Calculated properties

- α-cristobalite SiO2(101) with a single-silanol density of 4.9 nm⁻², reaction O-InMe2* + H2Se → O-InMe(SeH)* + CH4 (co-reactant's ligand exchange; following O-H* + InMe3 → O-InMe2* + CH4; the grafted In is bonded to one O and one OH of the surface), simulation cell of area 1.63 nm²: transition-state theory on rev-vdW-DF2//r2SCAN+rVV10 (remark: r2SCAN+rVV10 missed its lab check on barriers) log10 surface reaction rate constant (s⁻¹, from the adsorbed state, 300 °C) 4.9, log10 surface reaction rate constant (s⁻¹, from the adsorbed state, 400 °C) 5.8